{"formula": "BiNb2SbS4", "sg": "P-3m1, no. 164", "xc": "PET-OMAD-S (machine-learned potential)", "compression modulus [GPa]": 82}
{"formula": "ScGaAl2O6", "sg": "R3, no. 146", "xc": "MACE-MPA-0+D3(BJ) (machine-learned potential)", "compression modulus [GPa]": 211}
{"formula": "CuZn2O3", "sg": "C2, no. 5", "xc": "SevenNet-l3i5 (machine-learned potential)", "compression modulus [GPa]": 115}
{"formula": "HfTaNbN3", "sg": "I4mm, no. 107", "xc": "SevenNet-l3i5 (machine-learned potential)", "remark": "doubtful: it relaxed to a cell whose proportions differ from the given one's by over 8%", "compression modulus [GPa]": 204}
{"formula": "antiperovskite CdCNi3", "sg": "Pm-3m", "xc": "MACE-MPA-0 (machine-learned potential)", "compression modulus [GPa]": 174}
{"formula": "ordered ZnS0.8Se0.2", "sg": "R3m, no. 160", "xc": "Stillinger-Weber (force field)", "compression modulus [GPa]": 83}
{"formula": "pyrochlore Lu2Hf2O7", "xc": "SevenNet-0 (machine-learned potential)", "compression modulus [GPa]": 181}
{"formula": "TiCoGeSi3", "sg": "C2, no. 5", "xc": "SevenNet-l3i5 (machine-learned potential)", "compression modulus [GPa]": 144}